Calculated properties

SrLaAuSi3 (Fmmm) by r2SCAN → strontium 4d density of states at the Fermi energy per eV per strontium atom 0.62, lanthanum 5d density of states at the Fermi energy per eV per lanthanum atom 0.91, lanthanum 4f density of states at the Fermi energy per eV per lanthanum atom 0.082, gold 5d density of states at the Fermi energy per eV per gold atom 0.062, silicon 3p density of states at the Fermi energy per eV per silicon atom 0.16
SrLa2Mn2O7 (I4/mmm) by r2SCAN+U → ħω_p 2.26 eV, rms Fermi velocity ⟨v_F²⟩^(1/2) 5.66 ×10⁵ m/s, ρ_0 × λ 57.0 ×10⁻¹⁶ Ω m², ω_p,min 0.24 eV, maximum plasma frequency 2.77 eV, ρ_0λ along the best axis 38.2 ×10⁻¹⁶ Ω m²
Rh2ZnGa (P4/mmm) by r2SCAN → ħω_p 5.96 eV, rms Fermi velocity ⟨v_F²⟩^(1/2) 8.19 ×10⁵ m/s, ρ_0 × λ 12.0 ×10⁻¹⁶ Ω m², ω_p,min 5.73 eV, maximum plasma frequency 6.08 eV, ρ_0λ along the best axis 11.6 ×10⁻¹⁶ Ω m²
V2MnCo9 (P4/mmm) by r2SCAN → volume per atom 11.2 Å³ per atom